First-principles data

When Sc at the Mg position in wurtzite-derived Mg2PN3 is calculated with r2SCAN with HSE06 band edges, the zero-phonon line for hole capture in charge state 0 is 4.00 eV, the structural relaxation energy after a defect of charge 0 captures a hole is 0.83 eV, the average phonon energy ⟨ħω⟩ for hole trapping at a defect of charge 0 is 80 meV and the E_em (radiative h⁺ capture, initial charge 0) is 3.17 eV.

When KHTeOF4 (space group P2_1) is calculated with r2SCAN, the per-axis rms displacement of K atoms from equilibrium at 298 K is 0.169 Å, the per-axis rms displacement of H atoms from equilibrium at 298 K is 0.199 Å, the per-axis rms displacement of Te atoms from equilibrium at 298 K is 0.139 Å, the per-axis rms displacement of O atoms from equilibrium at 298 K is 0.165 Å and the per-axis rms displacement of F atoms from equilibrium at 298 K is 0.195 Å.

We ran r2SCAN on the 193Ir Mössbauer spectrum of Sc2IrPd (space group P4/mmm) and found that its quadrupolar splitting for Ir is -1.52 mm/s, its EFG tensor eigenvalue V_zz for Ir is -9.87 ×10²¹ V/m² and its quadrupole asymmetry parameter for iridium is 0.00.

When Pt3In8Ga (space group Pm-3m) is calculated with r2SCAN, the EFG tensor eigenvalue V_zz for Pt is -2.05 ×10²¹ V/m² and the quadrupole asymmetry parameter for platinum is 0.00.

We ran r2SCAN+rVV10 on KHgI3 (space group Pna21) and found that its absolute value of the nuclear quadrupole coupling constant of mercury is 373 MHz and its highest ν_NQR(Hg) is 187 MHz.

When SrEuAu2Sb2 (space group P-3m1) is calculated with r2SCAN+rVV10, the absolute value of the nuclear quadrupole coupling constant of europium is 15.8 MHz, the highest ν_NQR(Eu) is 4.75 MHz, the EFG tensor eigenvalue V_zz for Au is 36.8 ×10²¹ V/m², the quadrupole asymmetry parameter for gold is 0.00, the absolute value of the nuclear quadrupole coupling constant of gold is 486 MHz and the highest ν_NQR(Au) is 243 MHz.

We ran DD-RSH-CAM on Ti at the Al position in zincblende AlN (remark: further charges may be stable) and found that its charge-state transition level (+/0) under the CBM is 1.41 eV.

When the 197Au Mössbauer spectrum of NbAuBi (space group I4/mmm) is calculated with r2SCAN, the quadrupolar splitting for Au is 0.38 mm/s, the EFG tensor eigenvalue V_zz for Au is 3.61 ×10²¹ V/m² and the quadrupole asymmetry parameter for gold is 0.00.

When hole carriers in YAlTeO6 (space group P-31c) is calculated with r2SCAN + SOC, the highest power factor normalised by the relaxation time at 300 K is 22 ×10¹⁰ W/(m K² s), the highest power factor normalised by the relaxation time at 600 K is 30 ×10¹⁰ W/(m K² s) and the highest power factor normalised by the relaxation time at 900 K is 32 ×10¹⁰ W/(m K² s).

We ran r2SCAN+rVV10 with HSE06 band edges on PbI2 monolayer supported on NbSe2 (remark: this method failed a lab check: a barrier's change between two contacts, against spectra) and found that its E_c − E_F at the interface is 1.363 eV.

When PtSi3P2 (space group P1) is calculated with r2SCAN + SOC (remark: The undoped crystal's own electrons and holes change the coefficient by 10 μV/K or more up to 10¹⁹ per cm³ at 900 K, and the second set's often at heavier doping and lower temperature too. Those values hang on the gap, and on giving electrons and holes the same relaxation time. r2SCAN usually makes a gap too narrow. HSE06 gives these bands a gap of 1.00 eV), the undoped Seebeck coefficient along the third-best conducting direction at 300 K is 465 μV/K.

When A-site-ordered perovskite CaCu3Mn4O12 (at a temperature of 300 K) is calculated with r2SCAN+U, the 4ph percentage of the scattering rate of heat-carrying modes is 5.

When hcp Y is calculated with BEEF-vdW, the c66 is 26.2 GPa. As measured, it has a C66 of 24.7 GPa (hexagonal, single crystal, 298 K).

When a Mg interstitial in Mg2SiO4 (space group Cmc2_1) is calculated with HSE06 (remark: further charges may be stable), the charge-state transition level (2+/0) referenced to the VBM is 4.35 eV and the charge-state transition level (2+/0) under the CBM is 2.39 eV.

When TiTa(PO4)3 (space group R3c) (at a temperature of 300 K) is calculated with r2SCAN, the lattice thermal conductivity κ_L in the a direction is 1.6 W/mK, the b-direction phonon thermal conductivity k_ph is 1.6 W/mK and the LTC along the c-axis is 1.3 W/mK.

When Na4NiRhO6 (space group C2) is calculated with r2SCAN+U shifted to the HSE06 gap, the 589 nm absorption coefficient due to k-conserving transitions is 44 per μm.